α-quartz SiO2 (space group P3221), Ga on Si's site next to P on Si's site, charge -1, spin 1/2, about C1 symmetry | HSE (remark: this charge is never the stable one) | summed spin population Σρ(Ga): 0.00 electrons | summed spin population Σρ(O): 0.46 electrons | summed spin population Σρ(P): 0.52 electrons | summed spin population Σρ(Si): 0.01 electrons